At the lattice Monte Carlo level, wurtzite ZnO (kelvin: 1200) shows a saturation concentration of the magnesium compound in the host matrix of 11.2 %, a x_host in the coexisting rock-salt (B1) phase of 30.8 % and a non-configurational free energy of dissolution of one isolated formula unit of 179 meV.